{"compound": "Mo2CrMn3", "space_group": "R-3m", "system": "substitutional vanadium impurity at the Cr site, 1/4 substitution", "method": "HSE", "substitutional energy [eV]": -1.64}
{"compound": "Hf3Zr4N7", "space_group": "R3", "system": "substitutional P impurity at the N site (site 2 of 3), 1/14 substitution", "method": "HSE", "substitutional energy [eV]": 3.10}
{"compound": "Ca2Pt3CuAs4", "space_group": "C222", "system": "substitutional Pb impurity at the As site (site 2 of 3), 1/12 substitution", "method": "HSE", "substitutional energy [eV]": 1.06}
{"compound": "RuB2", "space_group": "Pmmn", "system": "substitutional Mg impurity at the Ru site, 1/8 substitution", "method": "r2SCAN+D3(BJ)", "substitutional energy [eV]": 2.49}
{"compound": "Cu9GaAl2", "space_group": "P4/mmm", "system": "substitutional Cd impurity at the Al site, 1/8 substitution", "method": "PET-OMat-S (machine-learned potential)", "substitutional energy [eV]": 1.06}
{"compound": "Cu2CrS4", "system": "Au substituting for Cu in a sheet, 1 in 8", "method": "r2SCAN-L", "remark": "doubtful: it includes the strain energy of another functional's geometry", "substitutional energy [eV]": 1.17}
{"compound": "Ti5Te4", "space_group": "I4/m", "system": "substitutional Li impurity at the Ti site (7-fold site), 1/15 substitution", "method": "r²SCAN", "substitutional energy [eV]": 0.01}
{"compound": "LaCuO3", "space_group": "R-3c", "system": "substitutional Re impurity at the Cu site, 1/8 substitution", "method": "HSE", "remark": "doubtful: a missing or small moment may come from starting with too little spin, or none", "substitutional energy [eV]": -8.52}
{"compound": "Ti3AlC", "space_group": "Pm-3m", "system": "substitutional Ga impurity at the Al site, 1/8 substitution", "method": "r2SCAN+rVV10+SOC", "substitutional energy [eV]": -0.23}
{"compound": "W2TiMoSe8", "space_group": "Cm", "system": "substitutional Ta impurity at the W site (site 2 of 2), 1/4 substitution", "method": "vdW-DF-C09", "remark": "doubtful: it includes the strain energy of another functional's geometry", "substitutional energy [eV]": -0.86}
{"compound": "BaNi3", "space_group": "P63/mmc", "system": "Y substituting for Ba, 1 in 8", "method": "r²SCAN", "substitutional energy [eV]": -0.36}
{"compound": "BaAu3Si", "space_group": "I4mm", "system": "Zn substituting for Au (9-fold site), 1 in 15", "method": "r2SCAN+SOC", "remark": "doubtful: it includes the strain energy of another functional's geometry", "substitutional energy [eV]": 0.35}
{"compound": "Ti2IrAl3", "space_group": "P63/mmc", "system": "Ag substituting for Ir, 1 in 6", "method": "r²SCAN", "substitutional energy [eV]": 2.23}
{"compound": "CaInB2O6", "space_group": "R-3", "system": "substitutional Zn impurity at the In site, 1/4 substitution", "method": "r2SCAN+SOC", "substitutional energy [eV]": 2.91}
{"compound": "Nb3V2CN4", "space_group": "P3m1", "system": "Ta substituting for Nb (site 1 of 3), 1 in 12", "method": "N12", "remark": "doubtful: it includes the strain energy of another functional's geometry", "substitutional energy [eV]": -0.01}
{"compound": "RuPtAl2", "space_group": "P4/mmm", "system": "Au substituting for Pt, 1 in 8", "method": "optPBE-vdW", "remark": "doubtful: it includes the strain energy of another functional's geometry", "substitutional energy [eV]": 1.70}
{"compound": "BaI2O6", "space_group": "C2/c", "system": "S substituting for O (site 3 of 3), 1 in 24", "method": "GGA-PBEsol", "substitutional energy [eV]": 2.67}
{"compound": "Mg3HgTe4", "space_group": "P-43m", "system": "substitutional Se impurity at the Te site, 1/16 substitution", "method": "GGA-PBEsol", "substitutional energy [eV]": -0.55}
{"compound": "Ba2Bi2O7", "space_group": "Imma", "system": "substitutional Cs impurity at the Ba site (site 2 of 2), 1/8 substitution", "method": "GGA-PBEsol", "substitutional energy [eV]": 4.88}
{"compound": "In3AlP2As2", "space_group": "Cmm2", "system": "substitutional Sn impurity at the As site, 1/8 substitution", "method": "PET-MAD-S 1.6 (machine-learned potential)", "substitutional energy [eV]": 1.93}
{"compound": "Ag2GaAlO4", "space_group": "I-4", "system": "Zn substituting for Ga, 1 in 4", "method": "MACE-MPA-0 (machine-learned potential)", "substitutional energy [eV]": 2.09}
{"compound": "Mg3Sc2Ru", "space_group": "P4/mmm", "system": "Li substituting for Mg (next to 12 Mg), 1 in 27", "method": "SOGGA", "remark": "doubtful: it includes the strain energy of another functional's geometry", "substitutional energy [eV]": -0.06}
{"compound": "InGa5P4As2", "space_group": "C222", "system": "substitutional S impurity at the As site, 1/4 substitution", "method": "PET-OMAD-S (machine-learned potential)", "substitutional energy [eV]": -0.45}
{"compound": "In3Ga3AlSb7", "space_group": "Cm", "system": "substitutional Cd impurity at the In site (site 2 of 3), 1/9 substitution", "method": "GGA-PBEsol", "substitutional energy [eV]": 0.35}
{"compound": "CsCu3O2", "space_group": "P-3m1", "system": "substitutional Zn impurity at the Cu site, 1/18 substitution", "method": "SOGGA", "remark": "doubtful: it includes the strain energy of another functional's geometry", "substitutional energy [eV]": 0.90}
{"compound": "orthorhombic Sb2S3", "system": "substitutional Se impurity at the Sb site (5-fold site), 1/16 substitution", "method": "MACE-MPA-0 (machine-learned potential)", "remark": "doubtful: it includes the strain energy of another functional's geometry", "substitutional energy [eV]": 2.00}
{"compound": "Pd2Ag7", "space_group": "P-31m", "system": "substitutional In impurity at the Ag site (next to 10 Ag and 2 Pd), 1/21 substitution", "method": "PET-OMat-S (machine-learned potential)", "substitutional energy [eV]": -0.42}
{"compound": "HfFeAl5", "space_group": "P4/mmm", "system": "Co substituting for Fe, 1 in 4", "method": "r²SCAN", "substitutional energy [eV]": -0.81}
{"compound": "γ-MoC", "space_group": "P-6m2", "system": "substitutional P impurity at the C site, 1/18 substitution", "method": "PET-OMat-S (machine-learned potential)", "substitutional energy [eV]": 0.88}
{"compound": "Y2Ga2Se", "space_group": "R-3m", "system": "substitutional I impurity at the Se site, 1/7 substitution", "method": "r²SCAN", "substitutional energy [eV]": 2.06}
{"compound": "Zr5Sn3C", "space_group": "P63/mcm", "system": "In substituting for Sn, 1 in 12", "method": "HSE", "substitutional energy [eV]": 0.72}
{"compound": "MgV2O6", "space_group": "C2/m", "system": "As substituting for O (2-fold site), 1 in 36", "method": "N12", "remark": "doubtful: it includes the strain energy of another functional's geometry", "substitutional energy [eV]": 5.70}